Calculated properties

Task: estimate the Boltzmann equation in r2SCAN, with S's mass set to 127.6 result for Zn<sub>5</sub>Te<sub>4</sub>S (#82) (temperature: 300, mass of: S, mass: 127.6).
Answer: share of κ<sub>lat</sub> due to interband phonon tunnelling at room temperature (r2SCAN, Boltzmann equation, mass substitution on one element) 1.26 %, four-phonon contribution to the total scattering rate of heat-carrying phonons at room temperature with one element's mass modified (BTE, r2SCAN) 13.9 %, mean free path above which phonons carry half of the heat at room temperature (Boltzmann transport equation, r²SCAN, altered mass for one element) 208.0 nm, lattice thermal conductivity along the a axis at room temperature from the Boltzmann transport equation in r2SCAN with the atomic mass of one element changed 13.07 W/m-K, κ<sub>L</sub> along b at room temperature (r2SCAN, phonon BTE, modified mass for one element) 13.07 W/m-K and r²SCAN Boltzmann transport lattice thermal conductivity κ<sub>lat</sub> along c at room temperature with an artificial mass for one element 12.47 W/m-K

Task: estimate the Meep, on r2SCAN result for Y<sub>5</sub>AsSe<sub>4</sub> (#71).
Answer: polarization extinction ratio (PER) of the wire grid at 365 nm 8.6 dB and wire-grid transmittance T at λ = 365 nm 76 %

Task: estimate the r2SCANh, of the electrons alone, at long wavelengths result for Mg<sub>3</sub>Li<sub>2</sub>Si<sub>2</sub> (#160).
Answer: birefringence δ 0.054 and real part of the refractive index 3.637

Q: What does PBEsol, for the best-conducting or the mean polarisation give for Ti<sub>3</sub>Si (#86) (wavelength: 555, thickness: 10) (remark: above a zero of ε1 at 1.13 eV that is too damped to count)?
A: The lowest plasmon energy for the most conductive or the average polarisation is 17.27 eV.

Task: estimate the DFT-r2SCAN result for Hf<sub>5</sub>YN<sub>6</sub> (#12).
Answer: net magnetization 0.0 Bohr magnetons per atom

Task: estimate the r2SCAN+rVV10, from the optical spectrum result for Mo<sub>3</sub>KS<sub>3</sub> (#176) (wavelength: 633, thickness: 10).
Answer: ħω_p (Drude) 1.89 eV

Q: What does r2SCAN+D4 give for Si2S (Cmcm)?
A: The enthalpy of formation is -0.3 eV atom⁻¹.

Q: What does DFT-r2SCAN give for ZnHgCa<sub>2</sub>S<sub>4</sub> (#121)?
A: The phonon thermal conductivity κ<sub>ph</sub> in the direction where it is highest, from the Boltzmann equation with r2SCAN at room temperature is 2.01 W/m-K.

Q: What does HSE06+D3 give for kesterite-type ZnAg<sub>2</sub>GeS<sub>4</sub>?
A: The computed band gap E<sub>g</sub> is 2.3 eV.
As measured, ZnAg2GeS4 (tetragonal, I-42m) has a band gap of 2.5 eV.

Task: estimate the HSE06, on the structure from r2SCAN+U, of the electrons alone, at long wavelengths result for trirutile WCr<sub>2</sub>O<sub>6</sub>.
Answer: birefringence δ 0.141 and real part of the refractive index 2.374

Q: What does DFT-r2SCAN give for Fe<sub>4</sub>BaNaAs<sub>4</sub> (#65)?
A: The enthalpy of formation is -0.5 eV atom⁻¹.

Task: estimate the DFT-r2SCAN result for Zn<sub>4</sub>SrO<sub>5</sub> (11-21) (#156).
Answer: γ<sub>surf</sub> 0.4 J/m^2